- Ba2Lu2Se5 [Ima2]: SevenNet-0 (machine-learned potential) lowest Γ-point phonon frequency excluding acoustic modes (imaginary reported as negative) 34.46 1/cm